{"formula": "monoclinic Ag10SbPS8", "sg": "Cm, no. 8", "xc": "DFT-LDA", "remark": "doubtful: it includes the strain energy of another functional's geometry", "mixing energy relative to Ag5SbS4 and Ag5PS4 in the Cmc21 structure [meV per atom]": 2.582}